DFT results

- CsNa2Sb [No. 225]: HSE06+D3 theoretical energy band gap 1.2 eV
- B2 ZrRu [No. 221]: r²SCAN shear modulus 89 GPa, Young's modulus 231 GPa
- MgPt3 [R-3m]: r²SCAN crystal density 14.62 g/cm^3, energy above the lowest-energy combination of other phases 194 meV atom⁻¹, cohesive energy (E_coh) 5.12 eV per atom, density of states at the Fermi level 0.54 per eV per atom
- (0001) HfTiCu surface [No. 194]: r²SCAN work function Φ 3.8 eV
- ThMg2P2 [No. 164]: r²SCAN atomic volume 21 A^3/atom
- Pr4Y3Ni3 [No. 186]: r²SCAN crystal density 6.36 g/cm^3, energy above the lowest-energy combination of other phases 59 meV atom⁻¹, density of states at the Fermi level 1.04 per eV per atom
- Sr4As2O [I4/mmm]: r²SCAN total magnetic moment per atom 0.0 Bohr magnetons per atom
- Ba5Hf3O10(O2) [No. 10]: r2SCAN+rVV10 crystal density 7.41 g/cm^3, energy above the lowest-energy combination of other phases 35 meV atom⁻¹, cohesive energy (E_coh) 6.65 eV per atom
- ScRhZrRuTe2 [R3m]: PBEsol crystal density 8.13 g/cm^3, energy above the lowest-energy combination of other phases 39 meV atom⁻¹
- Ca4ScGaAl2O10 [P21/c], (10-1) surface: PBEsol γ_surf 1.4 J/m2
- MnAs [No. 225]: r²SCAN shear modulus 43 GPa, Young's modulus 109 GPa
- scheelite-type AgReO4: HSE06 theoretical energy band gap 3.6 eV